Computed values

Task: estimate the rev-vdW-DF2 result for the reaction Ti(N(CH3)2)2Cl2* + H* → Ti(N(CH3)2)Cl2* + HN(CH3)2* on Si/Ti-terminated Ti5Si3(0001) (remark: the program warned about an electronic state; the barrier may be far too high, as the path may not begin at the reactant's lowest pose).
Answer: length of the breaking Ti-N bond in the transition state 3.65 Å, d_TS(N-H), forming bond 1.31 Å, TS imaginary mode frequency with a frozen slab (absolute value) 1146 1/cm, transition-state net Bader charge of the adsorbate -0.78 e and ZPE difference between transition state and initial state -0.11 eV

Task: estimate the rev-vdW-DF2 result for the reaction Ti(N(CH3)2)2Cl2* → Ti(N(CH3)2)Cl2* + N(CH3)2* on Si-terminated C54-TiSi2(111) precovered with 13.9 H per nm² (surface cell area 1.36 nm²) (remark: the surface itself rearranges; the layer rearranges into a higher form than its reference, and a lower one may exist; may include a further rebuilding of the surface; getting through the layer probably has a higher barrier).
Answer: length of the breaking Ti-N bond in the transition state 3.10 Å, TS imaginary mode frequency with a frozen slab (absolute value) 73 1/cm, transition-state net Bader charge of the adsorbate -1.07 e and ZPE difference between transition state and initial state 0.08 eV